Computed values

Tl6I3ClF2 (C2/m) by r2SCAN+rVV10 => atomic volume 32 Å^3/atom
BaLaCdTaO6 (Cm) by HSE06 => theoretical band gap 5.3 eV
Sr2Ag4Al3 (Fmmm) by r2SCAN => 450 nm reflectance 61 %, 550 nm reflectance 63 %, 633 nm reflectance 61 %, 650 nm reflectance 62 %
BaAu(SeO3)2 (C2/c) by r2SCAN => net magnetic moment μ 0.0 Bohr magnetons per atom
RbCdInBr6 (P312) by r2SCAN+rVV10 => m*_DOS (electrons) 0.58 m₀, N_c at 300 K 1.1e+19 per cm³, ΔE to next CB 1.14 eV, m_h 5.2 m₀, m*_DOS,h 18 m₀, effective DOS N_v (T = 300 K) 1.9e+21 per cm³
Ca7As3N2 (Cmmm) by r2SCAN+rVV10 => mean atoms-in-molecules (AIM) charge on Ca 1.38 e, mean atoms-in-molecules (AIM) charge on As -1.91 e, mean atoms-in-molecules (AIM) charge on N -1.97 e
MoMnIr2 (P4/mmm) by r2SCAN => compression modulus 260 GPa
ScInO (R-3m) by r2SCAN => NN Sc–O separation 2.06 angstrom, d_NN(In–In) 3.09 angstrom
La4AgSiN (Cmcm) by r2SCAN => unsigned quadrupole coupling constant (QCC) of N 1.20 MHz, maximum nitrogen nuclear quadrupole resonance (NQR) frequency 0.907 MHz
La2Ni4ZnSn3 (P-4m2) by r2SCAN => perceptual lightness L* 73, CIELAB a* 5, CIELAB yellow-blue coordinate b* 4, C* value in CIELAB color space 6
Pd5Pt2In2 (C2/m) by r2SCAN => interband contribution to ε_2 at 0.5 eV 73, interband contribution to ε_2 at 0.75 eV 39, interband contribution to ε_2 at 1 eV 33, interband contribution to ε_2 at 1.25 eV 27, interband contribution to ε_2 at 1.5 eV 23, interband contribution to ε_2 at 2 eV 16
Sc2CoGa8 (P4/mmm) by r2SCAN => unscreened Drude plasma frequency ħω_p 4.94 eV, lowest bare plasma energy over all polarisations 3.48 eV, ħω of the lowest plasmon 14.84 eV, absorptance averaged over the solar spectrum in the opaque limit 37 %, light transmittance τ_v of a 10 nm layer 12 %, width of the energy range where the principal components of Re ε differ in sign 0.00 eV
Ca3WN4 (Pmn2_1) by r2SCAN => mean atoms-in-molecules (AIM) charge on Ca 1.48 e, mean atoms-in-molecules (AIM) charge on W 2.39 e, mean atoms-in-molecules (AIM) charge on N -1.71 e
TaRhGa (P-6m2) by r2SCAN => interband contribution to ε_2 at 3 eV 19, interband contribution to ε_2 at 5 eV 14
Y4C2BiS (P-6m2) by r2SCAN => unscreened Drude plasma frequency ħω_p 3.06 eV, lowest bare plasma energy over all polarisations 0.71 eV, ħω of the lowest plasmon 15.97 eV, absorptance averaged over the solar spectrum in the opaque limit 57 %, light transmittance τ_v of a 10 nm layer 42 %, width of the energy range where the principal components of Re ε differ in sign 0.14 eV
In5Sn4Bi (P4/mmm) by r2SCAN => Re(ε) at 633 nm -35, ε_2 at 633 nm 31
TaIr4Al3 (P4/mmm) by r2SCAN => Re(ε) at 633 nm 5.9, ε_2 at 633 nm 20
ScPS4 (scandium thiophosphate) (P-1) by r2SCAN+rVV10 => elastic modulus c11 91.5 GPa, elastic modulus c12 7.7 GPa, elastic modulus c13 12.5 GPa, elastic modulus c22 71.9 GPa, elastic modulus c23 7.1 GPa, elastic modulus c33 27.3 GPa
RbMgAcCl6 (P-31c) by r2SCAN+rVV10 => 4p orbital population per Rb atom (occupied states) 6.0, occupied Rb 4p band center relative to the valence band maximum -8.00 eV, 6d orbital population per Ac atom (occupied states) 1.5, 5f orbital population per Ac atom (occupied states) 0.4, occupied Ac 5f band center relative to the valence band maximum -0.89 eV, 3p orbital population per Cl atom (occupied states) 5.6
Ti3Fe8Si (R3m) by r2SCAN => saturation magnetic polarisation J_s 1.13 T, spin polarisation at the Fermi level -4 %
MgMnP2O7 (C2) by r2SCAN+U => Néel transition temperature 4.1 K, magnetic transition temperature (MFA) 5.8 K, asymptotic Curie temperature -4.7 K, magnon bandwidth 0.66 meV, max. magnon speed 0.40 km s⁻¹, lowest magnon velocity 0.10 km s⁻¹
Y2ScZrAs4 (P2/m) by r2SCAN => V_zz at the Sc nucleus 0.38 ×10²¹ V/m², EFG asymmetry (Sc) 0.79, unsigned quadrupole coupling constant (QCC) of Sc 2.02 MHz, maximum scandium nuclear quadrupole resonance (NQR) frequency 0.403 MHz, V_zz at the Zr nucleus 1.07 ×10²¹ V/m², EFG asymmetry (Zr) 0.33
C46H26Cl6 (P-1) by r2SCAN+rVV10 => mean atoms-in-molecules (AIM) charge on C -0.01 e, mean atoms-in-molecules (AIM) charge on H 0.06 e, mean atoms-in-molecules (AIM) charge on Cl -0.19 e
Tl3LaPu2Te6 (C2/m) by r2SCAN+rVV10 => electron effective mass 14.00 m₀
CdIn2F8 (C2/m) by r2SCAN => atomic volume 14 Å^3/atom
Ca4TlPbN2 (Amm2) by r2SCAN => NN Ca–N separation 2.37 angstrom, NN Tl–Pb separation 3.07 angstrom
Li3PuAs2 (P-3m1) by r2SCAN => theoretical band gap including spin-orbit coupling 0.00 eV
C9H10BrIO (P-1) by HSE06 => theoretical band gap 3.6 eV
KCN7 (potassium azidotetrazolate) (P2_1/c) by r2SCAN shifted to the HSE06 gap => refractive index at 40° from [001] at a wavelength of 589 nm 1.42, index of refraction along b at a wavelength of 589 nm 1.72, refractive index at 589 nm in a direction 34° from the a axis 2.07
MoRh5Pt6 (Immm) by r2SCAN => Re(ε) at 633 nm -26, ε_2 at 633 nm 34
C12H22N4 (P-1) by r2SCAN+rVV10 => electron effective mass 2.90 m₀
CuInVO5 (P2_1/c) by r2SCAN+U => NN V–O separation 1.65 angstrom, NN Cu–O separation 1.93 angstrom, NN In–O separation 2.12 angstrom